Simulation summary

cleavage of the Rh(CO)2–CO bond in gas-phase Rh(CO)3 / ωB97M-V//ωB97X-D3(BJ) (remark: not checked against measurements) / 0 K bond dissociation energy 1.26 eV
gas-phase dissociation Si(NMe2)(OH) → Si(NMe2) + OH / r²SCAN-D4//ωB97X-D3(BJ) (remark: not checked against measurements) / 0 K bond dissociation energy 4.96 eV